Computed values

1. orthorhombic ordered Sn0.5Si0.5 (Imm2): PBEsol (remark: doubtful: it includes the strain energy of another functional's geometry) ΔH_mix from the I4/mmm end members Si and Sn 102.0 meV per atom
2. (110) tetragonal ScYN2 surface (P4/mmm), 4.7 Å film: PET-OMAD-S (machine-learned potential) surface formation energy 1.04 J/m2
3. (10-10) wurtzite magnesium sulphide surface, 13.9 Å film: r2SCAN average nearest-neighbor distance ⟨dNN⟩ 2.399 Å, film thickness (nucleus to nucleus) 11.84 Å, minimum interatomic distance 2.317 Å
4. TiC (P63/mmc), neutral Ti vacancy, 32-atom cell: PBEsol D(E) averaged from about 0.4 eV below to about 0.4 eV above EF 0.249 states/eV per atom
5. (11-20) L11 CuNi surface, 6.2 Å film: PBEsol D(E) averaged from about 0.2 eV below to about 0.2 eV above EF 1.032 states/eV per atom
6. monoclinic SnGe2N4 (P2_1/m): r2SCAN bulk modulus B0 171 GPa
7. rhombohedral Ga3Ca2SrGe3H3 (R3): PW91 mean atomic volume 18.6 A^3/atom
8. rhombohedral Zr3C2 (R-3c), neutral C interstitial, 30-atom cell, C-rich: LDA (remark: doubtful: it includes the strain energy of another functional's geometry) formation enthalpy -1.75 eV
9. r-boron nitride, two-dimensional (2D) nanosheet, 1 layer: HSE06 ionization energy 6.62 eV
10. monoclinic TiSc2SiO7 (Cm): MS2 (remark: doubtful: it includes the strain energy of another functional's geometry) formation energy -3.37 eV/atom
11. trigonal Ag4Zr3Ge2 (P31m), neutral Ag vacancy (9-fold site), 27-atom cell, from the pure elements: MACE-MPA-0 (machine-learned potential) formation enthalpy 0.15 eV
12. monoclinic ordered Ta0.25Nb0.75Se2 (P2/m), neutral Se vacancy (site 4 of 4), 24-atom cell: PBE D(E) averaged from about 0.4 eV below to about 0.4 eV above EF 0.623 states/eV per atom
13. Mo3ReS4Se4 (Pm), Br substituting for S (site 2 of 4), 25% Br: PBE+D3(BJ) unit-cell edge length a 5.536 Å, lattice parameter b 3.188 Å, cell length c 13.10 Å, doped-site bond distance d_avg, averaged over the 3 nearest neighbours 2.855 Å, relative change in volume per atom 4.687 %
14. triclinic Sn3AuPtGe5 (P1): PBEsol mean atomic volume 20.3 A^3/atom
15. (10-10) trigonal ordered W0.5Mo0.5Si surface (P-3m1), 10.7 Å film: PBEsol D(E) averaged from about 0.2 eV below to about 0.2 eV above EF 0.586 states/eV per atom
16. tetragonal FePt3 (P4/mmm), neutral Fe vacancy, 32-atom cell: PBE D(E) averaged from about 0.4 eV below to about 0.4 eV above EF 0.956 states/eV per atom, spin polarization near the Fermi level -2.33 %, net spin magnetic moment per cell 4.348 μ_B, largest local magnetic moment (spin contribution) 3.368 μ_B
17. monoclinic AlGaGeO5 (Pc), neutral Ge-on-Ga antisite defect (6-fold site), 32-atom cell, from the pure elements: AM05 (remark: doubtful: it includes the strain energy of another functional's geometry) formation enthalpy 2.37 eV
18. α-stannous oxide, two-dimensional (2D) nanosheet, 4 layers: PBE+rVV10L electron affinity (EA) 4.01 eV; vs lab value: SnO (P4/nmm): electron affinity = 3.8 eV (printed film about 4 nm thick, UPS)
19. (010) monoclinic Nb2TaP3 surface (Cc), 14.1 Å film: PBEsol calculated energy band gap 0.00 eV
20. (110) monoclinic MoWGe2Si2 surface (C2/m), 6.0 Å film: PBEsol vacuum work function 4.94 eV
21. YGaIn4N6 (P-3m1): LDA (remark: doubtful) CBM effective mass 0.11 m_e
22. Pd2Si (I4/mmm), neutral Pd vacancy, under +1.5% of biaxial strain in the (001) plane, 24-atom cell: LDA D(E) averaged from about 0.4 eV below to about 0.4 eV above EF 0.432 states/eV per atom
23. CdI2-type ferrous bromide, two-dimensional (2D) nanosheet, 5 layers: rev-vdW-DF2 vacuum work function 5.42 eV
24. MoRuGe2 (P21): r2SCAN D(E) averaged from about 0.2 eV below to about 0.2 eV above EF 0.613 states/eV per atom